amorphous HfO2 surface with an OH density of 6.7 nm⁻², reaction O-H* + GeH4 → O-GeH3* + H2, A = 1.19 nm² per cell / rev-vdW-DF2//r²SCAN+rVV10 (remark: not checked against measurements; one patch of a glass that a learned potential made) / reaction energy from the separated reactants to the adsorbed products: 0.10 eV / overall reaction energy, separated reactants to separated products: 0.17 eV / energy required to desorb the gaseous product: 0.06 eV
the aqueous reaction CH3COOH + SiF(OH)2(OSiH3) → SiF(OH)2(OC(O)(CH3)) + SiH3(OH), undissociated molecules at 1 mol/L in pure water, no explicit solvent / r²SCAN-D4/SMD//B3LYP-D4 (remark: checked against only a few measurements) / ΔG_rxn at 25 °C: 31.0 kJ/mol
reaction B(CF3)2(g) + e⁻ → B(CF3)⁻(g) + CF3⁺(g) + e⁻ / r²SCAN-D4//ωB97X-D3(BJ) (remark: not checked against measurements) / Eth (thermochemical, 0 K): 11.28 eV
P21/c ZrO2 with 3.12% of the cations replaced by Mg and 6.25% by Nb, zero stress, one Zr29Nb2MgO64 special quasirandom structure (SQS) / r²SCAN+rVV10 / average Born effective charge of Nb: 6.28 e / average Born effective charge of Zr: 5.32 e / average Born effective charge of Mg: 2.41 e / average Born effective charge of O: -2.64 e
diamond cubic Si [Fd-3m], C on Si's site next to interstitial Ni, charge 0, Cs symmetry, local vibrational mode: the 2nd highest of 3 found about its light atoms / PBEsol at r²SCAN's lattice (remark: further local modes may be missing) / harmonic mode frequency ω (64-site supercell, Brillouin zone sampled at one point): 583 cm-1
amorphous Si4O5N2, one NH3 molecule, at one cell's bottleneck, in a ring of 7 Si, 3 N and 4 O atoms, centred 2.03 Å from the nearest atom of the undisturbed glass, closest contact H to O 1.94 Å, at the transition state / r²SCAN+rVV10 (remark: a learned potential made the glass; a lower path may be missing) / 7th highest harmonic frequency of the guest (host atoms fixed): 740 cm-1 / 8th highest harmonic frequency of the guest (host atoms fixed): 460 cm-1 / 9th highest harmonic frequency of the guest (host atoms fixed): 400 cm-1 / 10th highest harmonic frequency of the guest (host atoms fixed): 310 cm-1 / 11th highest harmonic frequency of the guest (host atoms fixed): 220 cm-1
2H-MoSe2, arsenic substitutional on selenium, under the most favourable growth conditions for the dopant, Δμ_As = -0.19 eV and Δμ_Se = -0.87 eV relative to the elemental phases / r²SCAN+rVV10 with HSE06 band edges (remark: not checked against measurements) / ΔEf(q = -1) with the Fermi energy at the VBM: 1.11 eV / defect formation energy at mid-gap: 0.42 eV
loss of one H atom from adsorbed CH3CH(CH3)NCHC to the surface, forming CH3C(CH3)NCHC* and H*, on Si-terminated CoSi2(111) / harmonic transition-state theory on optB88-vdW//rev-vdW-DF2 (remark: the same calculation in rev-vdW-DF2 missed its lab check on barriers) / log10 k_fwd (s⁻¹) at 200 °C: 0.4 / log10 k_fwd (s⁻¹) at 300 °C: 2.6 / log10 k_fwd (s⁻¹) at 400 °C: 4.1 / log10 of the site-normalized backward rate constant in s⁻¹ at unit coverages, 300 °C: 5.0
silicon–mercury neutral-atom pair in isolation, unrestricted formalism, lowest electronic state obtained / scalar-relativistic r²SCAN / S² expectation value at an internuclear distance of 1.2 Å: 2.01 / S² expectation value at an internuclear distance of 1.3 Å: 2.01 / S² expectation value at an internuclear distance of 1.4 Å: 2.02 / S² expectation value at an internuclear distance of 1.5 Å: 2.02 / S² expectation value at an internuclear distance of 1.6 Å: 2.02 / S² expectation value at an internuclear distance of 1.8 Å: 2.02
AlN(0001) with Al on-top site coverages θ(NH2) = 0.75 and θ(NH3) = 0.25, band of the wag of NH2 bonded to Al (mixed with the torsion of NH2 bonded to Al; motion of the slab's own bonds; the 3rd highest in wavenumber of 3 such; 6 modes per cell), in-plane cell area of 1.0 nm² / r²SCAN+rVV10 (remark: the slab has an unscreened polarization field) / relative contribution of the named vibration to the band: 40 %
CCHCCH2O on Ru(10-11) / r²SCAN+rVV10//rev-vdW-DF2 (remark: the same calculation in rev-vdW-DF2 missed its lab check) / formation energy (gas-phase references: CH4, H2O, H2): 3.66 eV
gas-phase dissociative ionization e⁻ + MgCpH → MgH + Cp⁺ + 2 e⁻ / PBE0-D3(BJ)//ωB97X-D3(BJ) (remark: not checked against measurements) / Eth (thermochemical, 0 K): 11.78 eV